Simulation summary

TaMoC2 (P4/mmm) / DFT-PBE / elastic Debye temperature θ_D 629.8 K
CoFe (R-3m, rhombohedral), on the lattice of PtFe / DFT-PBEsol / net magnetic moment μ 2.25 μ_B/atom; vs observed: unstrained CoFe (Pm-3m): saturation moment per atom 2.4 μB (nearly complete atomic order)
antimony trisulfide (R-3m, rhombohedral) / HSEsol / theoretical smallest valence-to-conduction band gap at the same k-point 0.493 eV; vs observed: Sb2S3 (Pnma): smallest direct gap 1.72 eV (single crystal, direct, optical absorption)
spinel ZnIn2O4 (Fd-3m), +1.2% uniaxial strain along [001] / DFT-PBE / crystal density 6.402 g/cc / mean nearest-neighbour distance 2.102 Å / shortest Zn nearest-neighbour distance 2.061 Å / longest Zn bond length in the first coordination shell 2.061 Å / mean transverse strain ε_trans -0.410 %